Formula  Space group  System  Method  Remark  Result
hydroxyl-covered β-Ga2O3(010) slab with 5.8 terminal and 5.8 bridging OH per nm² of surface  -  O atom (in CH3O3S; bonded to S, and to Ga of the surface) of the adsorbed product of the step OH* + MeSO3H → O3SMe* + H2O, coverage 0.73 per nm²  r²SCAN on r²SCAN+rVV10 geometries  the product may have lower forms  Bader charge of O (ground state) -1.37 e; Bader charge of O (with the core hole, counting its charge) -0.79 e; adsorbate's gain of Bader electrons with the core hole (which overstates the charge transfer) 0.18
Ni(111) (clean surface)  -  ordered monolayer of the alkyne C10H18 (R-C≡CH → RCC* + ½ H2, R = octyl), 4.81 molecules per nm², 1 per cell  rev-vdW-DF2  not checked against measurements  reaction energy per molecule (from the uncoated surface and the gas, negative if favourable) -2.47 eV; reaction energy per area (from the uncoated surface and the gas, negative if favourable) -11.9 eV/nm²; work function of the uncoated surface 5.36 eV
4H-SiC  P63mc  Sc on Si's site next to a vacancy of C, on the hexagonal site of C and the quasi-cubic site of Si, net spin 1 μB at charge 0 and 0 μB at charge -1  HISS  the spin is unsure; such values missed their lab check  relaxation energy (charge 0, from the geometry of charge -1) 0.48 eV; Huang Rhys factor (charge 0, from the geometry of charge -1) 9.0; effective phonon energy (charge 0, along the 0/-1 configuration coordinate) 48 meV; relaxation energy (charge -1, from the geometry of charge 0) 0.46 eV; Huang Rhys factor (charge -1, from the geometry of charge 0) 8.2; effective phonon energy (charge -1, along the 0/-1 configuration coordinate) 49 meV
amorphous La2Si2O7 network  -  reaction La-O + HBr → La-Br + H-O of one molecule with one La-O bond, at one 2.64 Å bond picked for a low product, with the attacked La bonded to 9 O, and the leaving O to 3 La at angles of 95° and 138° to the bond  r²SCAN+rVV10  this method missed its lab check on reaction energies; a learned potential made the glass; other bonds change too; the search is unsure in glasses with a metal; the molecule falls apart with no barrier; the attacked bond doesn't fully break  free energy of reaction (each gas at 1 bar, 25 °C) -1.36 eV; free energy of reaction (each gas at 1 bar, 400 °C) -0.78 eV; free energy of reaction (each gas at 1 bar, 900 °C) -0.04 eV
polar orthorhombic (Pca21) ZrO2 with Ge on 3.12% of the cation sites and Ce on 3.12% of the cation sites  -  stress-free, one quasi-random Zr30GeCeO64 cell, uniform polarization reversal with oxygen crossing the cation planes, through Pbcm  PBEsol  not checked against measurements  switching barrier 136.8 meV per formula unit; energy of the reversed state relative to the start, with the dopants left in place 1.8 meV per formula unit; spontaneous polarization (half the charge switched along c) 71.7 μC/cm²
gallium zinc oxide (amorphous, 1 Ga per 2 Zn)  -  Ga atom (bonded to 4 O; 2.45 Å from the defect) at interstitial H (charge +1; as a hydroxyl; nearest metals Ga at 2.2 Å, Ga at 2.4 Å, Zn at 2.5 Å, Zn at 2.7 Å and Zn at 2.9 Å)  HSE06 on r²SCAN geometries  such values missed their lab check; a learned potential made the glass  quadrupole coupling C_Q of ⁷¹Ga 19.2 MHz
SiO2/4H-SiC(11-20)  -  O atom (bonded to 2 Si at 1.64 to 1.65 Å with an angle of 144°; 2.4 Å from the defect's centre; 3.9 Å into the amorphous SiO2 from the interface) at an O vacancy (charge 0; 3.9 Å into the amorphous SiO2 from the interface) in a stack  PBEsol ΔSCF on HSE06 geometries  atoms' shifts narrowly missed their lab check; one small model of the interface  core-level O 1s binding-energy shift (relative to the mean line inside the amorphous SiO2 without the defect) -0.20 eV; initial-state part of the O 1s shift (relative to the mean line inside the amorphous SiO2 without the defect) 0.16 eV; final-state (screening) part of the O 1s shift (relative to the mean line inside the amorphous SiO2 without the defect) -0.36 eV
bare Ag(111)  -  ordered monolayer of the alcohol C12H26O (R-OH → RO* + ½ H2, R = dodecyl), 4.63 molecules per nm², 1 per cell  r²SCAN+rVV10 on rev-vdW-DF2 geometries  this kind of calculation missed its lab check; such changes were mostly too negative  change in work function on coating -0.79 eV
α-Ga2O3 (R-3c) containing 1.3×10²¹ cm⁻³ substitutional Cl on O sites (2.08% site fraction)  -  periodic array of neutral dopants, at the undoped r2SCAN lattice, no spin-orbit coupling  r2SCAN  the same calculation in HSE06 missed its lab check  calculated change in the band gap (undoped host with as many electrons in jellium) -0.018 eV; optical effective mass (undoped host with as many electrons in jellium) 0.437 m_e; unscreened plasma energy (undoped host with as many electrons in jellium) 2.02 eV
wurtzite Al0.67Sc0.33N(0001) film sandwiched between two Pt(111) electrodes under short-circuit boundary conditions  -  8 cation planes thick, ordered alloy with zigzag chains of the rarer cation, fcc Pt strained to fit the film, abrupt single-domain model, with Ti in place of the metal of the electrode's first plane at its top interface, polarized away from the top interface  r²SCAN+rVV10  not checked against measurements; an electrode reconstructed  out-of-plane electric field in the film (negative if it opposes the polarization) 9.9 MV/cm
step in which adsorbed CH2C and adsorbed O react to give adsorbed CHC and adsorbed OH on Rh(100)  -  -  harmonic transition-state theory on rev-vdW-DF2  this method missed its lab check on barriers  log10 of the forward rate constant in s⁻¹ (200 °C, per site at unit coverages) 4.8; log10 of the forward rate constant in s⁻¹ (300 °C, per site at unit coverages) 6.2; log10 of the forward rate constant in s⁻¹ (400 °C, per site at unit coverages) 7.2; log10 of the backward rate constant in s⁻¹ (300 °C, per site at unit coverages) 4.7
outward O diffusion at the C49-TiSi2(021) surface with Si termination  -  axes a < c < b, the most weakly bound atom of an adsorbed layer of 9.8 O atoms/nm² (8 per cell), with the others left on the surface, from its most stable site 2.37 to 4.73 Å deep to that up to 2.37 Å deep  rev-vdW-DF2  not checked against measurements; the real surface would probably be partly covered by its own adatoms; the layer reconstructs the surface, and other reconstructions may be lower; a whole plane shifted sideways, so it may depend on the slab's size; not the effective barrier, as the route passes a lower minimum that would trap the atom  energy of the saddle point relative to the starting site (without zero-point energy) 0.03 eV
step in which adsorbed CH3C and adsorbed O react to give adsorbed CH2C and adsorbed OH on Ir(100)  -  -  r²SCAN+rVV10//rev-vdW-DF2  the same calculation in rev-vdW-DF2 missed its lab check  activation barrier from the separately adsorbed reactants 0.96 eV
Ru  P63/mmc  Ir migration by the vacancy mechanism, on Ru's site, paired with a vacancy of Ru  r2SCAN  -  Bader charge of Ir (at the transition state) -0.30 e; magnetic moment of Ir (at the transition state) 0 μB; relaxation volume (at the transition state) -0.5 Å³; shortest Ir-Ru distance (at the transition state) 2.41 Å
CuAl2  I4/mcm  randomly distributed substitutional Ag on Al sites, 6.2 per 100 lattice sites, or 9% of the Al sites  PBEsol  -  shortest distance from Ag to the nearest Ag 2.77 Å; shortest distance from Ag to the nearest Cu 2.61 Å; shortest distance from Ag to the nearest Al 2.63 Å; shortest distance from Cu to the nearest Cu 2.35 Å; shortest distance from Cu to the nearest Al 2.47 Å; shortest distance from Al to the nearest Al 2.68 Å
cluster of 2 Sn atoms on the bare RuAl(110) surface  -  lowest form found, unreacted with the surface  PBEsol  the same calculation in r2SCAN+rVV10 missed its lab check  binding energy per atom against isolated adatoms (positive if bound) -0.07 eV; energy to detach one atom as an isolated adatom -0.14 eV
β-Si3N4  -  P–O defect pair (P_Si–O_i), charge 0, Cs symmetry, atom: the defect's O, with 1 P, 9 N and 2 Si as neighbours  r2SCAN  -  single-atom (Einstein) wavenumber (stiffest axis, with all other atoms held) 988 cm-1; single-atom (Einstein) wavenumber (middle axis, with all other atoms held) 418 cm-1; single-atom (Einstein) wavenumber (softest axis, with all other atoms held) 296 cm-1
zinc-blende SiGe  F-43m  Ga on Si's site next to interstitial H, an ordered alloy, charge -1, spin 1/2, about Cs symmetry, nucleus: Ge with 4 Si at 2.39 to 2.40 Å, 5.81 Å from the atom with the most spin  r²SCAN on HSE06 geometries  this charge is never the stable one; probably depends on the cell's size; the isotropic part lacks core polarization  isotropic ⁷³Ge hyperfine coupling a -17.6 MHz; axial ⁷³Ge hyperfine coupling b (A∥ = a + 2b) -0.21 MHz
NH2O⁻-induced Ge–Ge cleavage of GeH(OH)2-GeH3 in water (cluster model for Ge)  -  3 further explicit waters, etchant at 1 mol/L, associative path  ωB97M-V/C-PCM//B3LYP-D4  this method missed its lab check  Gibbs energy of the reactant complex relative to the separated reactants (25 °C) -11.9 kJ/mol; Gibbs energy of the first intermediate relative to the separated reactants (adduct, 25 °C) -2.5 kJ/mol; Gibbs energy of the second transition state relative to the separated reactants (Ge-Ge breaks, 25 °C) 43.3 kJ/mol; Gibbs energy of the second intermediate relative to the separated reactants (with the bond broken and a new group on the center, 25 °C) 26.8 kJ/mol; Gibbs energy of the third transition state relative to the separated reactants (H transfer, 25 °C) 50.0 kJ/mol; Gibbs energy of the product complex relative to the separated reactants (25 °C) -5.4 kJ/mol
B on Si's site with added H near the interface of pseudomorphic Si0.75Ge0.25 on Si(001)  -  7.6 Å into the Si0.75Ge0.25 from interface 1  HISS  one site in one model; shallow levels aren't counted  stable charge across the gap of Si0.75Ge0.25 0.00 e
the aqueous cleavage of the Si-N bond of SiF3-N(SiH3)2 (a cluster model of silicon nitride) by H2O2 (keeping its O-O bond)  -  3 further explicit waters, etchant at 1 mol/L, an alternative to the lowest path found, associative path  ωB97M-V/C-PCM//B3LYP-D4  this method missed its lab check; ωB97M-V's Si-N barriers are far below those from measured etch rates  Gibbs energy barrier at 25 °C (largest rise from the reactants or any minimum reached first) 65.8 kJ/mol
t-phase HfO2 (space group P42/nmc) with 3.12 cation% Ba and 3.12 cation% W  -  stress-free, one quasi-random Hf30BaWO64 cell  r²SCAN+rVV10  the tetragonal cell is distorted, and is tetragonal only on average  mean Bader charge of Ba 1.53 e; mean Bader charge of Hf 2.73 e; mean Bader charge of W 3.11 e; mean Bader charge of O -1.35 e
indium zinc oxide (amorphous, 2 In per 1 Zn)  -  O atom (bonded to 2 In and 1 Zn at 1.93 to 2.14 Å), defect-free, quenched sample 4  LAK on r²SCAN geometries  such values missed their lab check; a learned potential made the glass  quadrupole coupling C_Q of ¹⁷O 5.28 MHz
V_O–F complex near the m-HfO2(001)/a-SiO2 interface  -  1.5 Å into the monoclinic HfO2 from interface 1  HISS  one site in one model; a lower state of another sort isn't counted; not checked against measurements  passivation reaction energy (negative if exothermic) exchanging atoms with F2 molecules (Fermi level at mid-gap of monoclinic HfO2) -6.16 eV; passivation reaction energy (negative if exothermic) from HF, releasing 1/2 H2 (Fermi level at mid-gap of monoclinic HfO2) -3.12 eV
Pd adatom at a close-packed Mo(110) step  -  -  r²SCAN+rVV10  the slab's magnetism may be an artefact  energy at the step's foot relative to the terrace -0.387 eV
monoclinic HfO2  P2_1/c  C interstitial (C_i), neutral, 1e20 defects/cm³, averaged over directions  r²SCAN + T-matrix and Boltzmann transport  this method missed its lab check; the host's anharmonic force constants fit less well than usual; its structure depends on the supercell's size  reduction of the lattice thermal conductivity at 300 K 13 %; added thermal resistivity at 300 K 11 m K/kW
orthorhombic Pmc2₁ MgZnO2 with Sn at 2.6×10²¹ cm⁻³ on 12.5% of Zn sites  -  ordered alloy, periodic array of neutral dopants, at the undoped r2SCAN lattice, no spin-orbit coupling  LAK on r²SCAN geometries  not checked against measurements; the host is distorted throughout the cell  mean energy of the Sn p level in the conduction band (above the valence band edge) 5.70 eV; bottom of the Sn p level in the conduction band (above the valence band edge) 4.99 eV; top of the Sn p level in the conduction band (above the valence band edge) 7.20 eV; filling of the Sn p level in the conduction band 0.0 %; share on Sn of the Sn p level in the conduction band 32 %
W  Im-3m  H atom adsorption on the (110) surface, unreconstructed, with the step along [1-11], on the vicinal (5 4 -1) surface with terraces 11.6 Å wide, one H per 8.2 Å of step, with H at the step, bonded to 2 W of the step's edge  r²SCAN+rVV10 on rescaled PBEsol geometries  not checked against measurements  energy relative to its best terrace site -0.27 eV
reaction Ru(dmbd)* → Ru(CH3C(CH)C(CH2)CH3)* + H* on Ru/Si-terminated CsCl-type RuSi(110) precovered with 14.4 Si per nm²  -  0.97 nm² cell, dmbd: 2,3-dimethylbutadiene  harmonic transition-state theory on rev-vdW-DF2  this method missed its lab check on clean surfaces' barriers; the surface itself rearranges; an adsorbed state may be short-lived; the barrier may be too high, as the path starts above the reactants' lowest state; the layer rearranges into a higher form than its reference, and a lower one may exist; the barrier may be too low, as DFT didn't follow the whole path  log10 of the backward rate constant in s⁻¹ (300 °C, per site at unit coverages) 0.4
alpha-Al2O3  R-3c  Y–O defect pair (Y_Al–O_i), in its lowest form at each charge  HSE06  not checked against measurements  relaxation volume (charge +1, Fermi level at the valence band top) 21.9 Å³; relaxation volume (charge +1, Fermi level at the conduction band bottom) 30.1 Å³
gaseous P(OH)(OiPr)2⁻  -  doublet, in loosely held pieces, anion of: hydroxydiisopropoxyphosphine  ωB97X-D3(BJ)  -  shortest P-O distance 1.536 Å
free-standing 1T-HfSe2 ML with CH in place of one Se atom  -  -  HSE06  a charge is only barely stable  most stable charge with Fermi level in mid gap -1 e; highest stable charge 1 e; lowest stable charge -1 e